Compound	Symmetry	System	Theory	Result
Zn4SSe2Te	R3m	(11-20) surface, 6.0 Å film	vdW-DF3-opt2	VBM depth below vacuum 5.78 eV
PtPdAgGa	#99	tin replacing gallium, 1 of 8 replaced	r2SCAN+SOC	mean density of states in a window of roughly ±0.4 eV centred on E$_F$ 0.268 states/eV per atom